DFT results

Compound  Space group  Case  Method  Remark  Result
Na2LiGaI4  I4/mmm  -  HSE03  -  computed bandgap 2.42 eV
LiHfRhGe  F-43m  -  DFT-HSE06  -  computed direct gap Eg,dir 2.484 eV
Ba2ErTaO6  Fm-3m  -  DFT-PBEsol  -  mean atomic volume 14.8 Å³ per atom
La2Cr2O3Se2  I4/mmm, tetragonal  -  DFT-r2SCAN  not the ground state  computed bandgap 0.00 eV
YO2  C2/m, monoclinic  with the lattice vectors of LuO2  HSE06+BSE  -  binding energy of the lowest Q = 0 exciton 1.831 eV; BSE refractive index at 589 nm 2.083
Ta2SiB  P63/mmc, hexagonal  -  PET-OMat-S (machine-learned potential)  -  second-order elastic constant C44 175.9 GPa; Poisson's ratio from the Hill-averaged bulk and shear moduli 0.283; polycrystalline longitudinal sound velocity 5.412 km/s; transverse acoustic velocity vT in polycrystalline form 2.977 km/s; Debye temperature from elastic constants 406.2 K
Ba4SeS2Te  Pmmm, orthorhombic  +0.5% [001] uniaxial strain  DFT-PBEsol  -  mean atomic volume 35.3 Å³ per atom
1T-TiS2  -  +2% [11-20] uniaxial strain, lateral dimensions fixed  r2SCAN+D3(BJ)  -  energy difference ΔE with respect to the unstrained lattice 3.584 meV per atom; uniaxial stress (+ tensile, − compressive) 2.990 GPa
Sc2HfZrTi4Sb4  Amm2  -  DFT-PBEsol  -  B0 114 GPa
LiAgGa2Se4  I-4, tetragonal  -  DFT (LDA)  -  mean atomic volume 23.0 Å³ per atom
TlSbF6  C2/m, monoclinic  -  DFT-PBEsol  doubtful  hole effective mass (harmonic mean over directions) 1.721 m0
3R-MoSe2  R3m, rhombohedral  +1% [1-100] uniaxial strain  PET-MAD-S 1.6+D3(BJ) (machine-learned potential)  -  mean atomic volume 20.7 Å³ per atom